DFT results

Calculations on hexagonal NbCrAlC (No. 187) (under biaxial strain of +2.4% in the (11-20) plane, other dimensions fixed) with optB88-vdW yield a density of states within about 0.2 eV of the Fermi level of 0.767 states/eV per atom, an energy relative to the unstrained cell of 17.86 meV/atom and a mean in-plane stress, positive in tension of 8.604 GPa. With DFT-LDA, we obtain for beta-LiAl ((001) in-plane biaxial strain of -0.75%) a density of states within about 0.2 eV of the Fermi level of 0.180 states/eV per atom and a mean Fermi velocity of 5.403 10⁵ m/s. With DFT (PBEsol), we obtain for the gallium vanadium carbide GaVC₂ (P3m1) (+2.4% biaxial strain in the (0001) plane) a density of states within about 0.2 eV of the Fermi level of 0.299 states/eV per atom, an energy relative to the unstrained cell of 14.42 meV/atom and a mean in-plane stress, positive in tension of 8.358 GPa. With r2SCAN meta-GGA, we obtain for orthorhombic TiW (No. 65) (+1.5% [010] uniaxial strain) a density of states within about 0.2 eV of the Fermi level of 1.301 states/eV per atom, a mean Fermi velocity of 4.125 10⁵ m/s, an energy relative to the unstrained cell of 2.570 meV/atom and a uniaxial stress, positive in tension of 3.184 GPa. Calculations on orthorhombic TaWMo$_{2}$P$_{4}$ (No. 25) ((001) in-plane biaxial strain of +0.8%) with RPBE yield a density of states within about 0.2 eV of the Fermi level of 0.392 states/eV per atom, an energy relative to the unstrained cell of 2.572 meV/atom and a mean in-plane stress, positive in tension of 3.324 GPa. Calculations on anti-NiAs-type NbN (+2% [0001] uniaxial strain) with r2SCAN meta-GGA yield a density of states within about 0.2 eV of the Fermi level of 0.181 states/eV per atom, a mean Fermi velocity of 3.894 10⁵ m/s, an energy relative to the unstrained cell of 7.819 meV/atom and a uniaxial stress, positive in tension of 11.67 GPa. With PBE+D3(BJ), we obtain for trigonal CdSiAs$_{2}$ (No. 156) (P = 2 GPa) a density of states within about 0.2 eV of the Fermi level of 0.360 states/eV per atom and a mean Fermi velocity of 4.192 10⁵ m/s. With WC, we obtain for tetragonal CdPbO$_{2}$ (No. 123) (in the unit cell of CdHgO$_{2}$) a density of states within about 0.2 eV of the Fermi level of 0.108 states/eV per atom. In experiments on unstrained MnS2 (Pa-3), the ordered moment is 5 μB (for Mn, 4.2 K). Calculations on MnS2 (R-3m) (on the lattice of TaS2) with LDA (VWN) yield a density of states within about 0.2 eV of the Fermi level of 0.402 states/eV per atom, a mean Fermi velocity of 1.968 10⁵ m/s, a spin polarisation near the Fermi level of -15.37 % and a largest spin moment on one atom of 2.764 μB. With DFT (PBE), we obtain for monoclinic PdNi$_{3}$Ge$_{2}$Si$_{2}$ (No. 6) (remark: doubtful) a density of states within about 0.2 eV of the Fermi level of 0.302 states/eV per atom. With DFT (PBE), we obtain for hexagonal NbRh$_{2}$ (No. 181) (P = 4.5 GPa) a density of states within about 0.2 eV of the Fermi level of 0.902 states/eV per atom. Calculations on fcc Al with r2SCAN meta-GGA yield a density of states within about 0.2 eV of the Fermi level of 0.364 states/eV per atom and a mean Fermi velocity of 15.46 10⁵ m/s.